Simulation summary

HSE06 predicts that Pb_Si (9-fold site) in Rh₆BaSi₄ (space group P6̄m2) (1 of 12 replaced) (remark: doubtful: it includes the strain energy of another functional's geometry) has a substitution energy of 3.61 eV.
PBEsol predicts that Co substituting for Al in YAlO3 (space group Pnma) (1 in 8) (remark: doubtful: two programs disagree under PBEsol) has a substitution energy of 6.45 eV.
HSE06+D3(BJ) predicts that W_Si (site 2 of 2) in SiSe₂ (space group P2₁/c) (1 of 8 replaced) (remark: doubtful: this method may have relaxed the cell to another structure than the given one) has a substitution energy of 2.55 eV.
PBEsol gives In_Mg in AuMgCa₄ (space group F4̄3m) (1 of 4 replaced) a substitution energy of -0.89 eV.
SevenNet-0 (machine-learned potential) gives Ni_Pt in AuPtCa₂ (space group Amm2) (1 of 6 replaced) a substitution energy of 1.66 eV.
MS0 predicts that S_O in Ba₂NaO₆I (space group I4/mmm) (1 of 18 replaced) (remark: doubtful: it includes the strain energy of another functional's geometry) has a substitution energy of 3.24 eV.
HSE06 gives Pd_Hf in scheelite HfGeO₄ (1 of 8 replaced) (remark: doubtful: it includes the strain energy of another functional's geometry) a substitution energy of 12.92 eV.
r2SCAN gives Ba_Sr in Hg₃Sr (space group P6₃/mmc) (1 of 6 replaced) a substitution energy of -0.08 eV.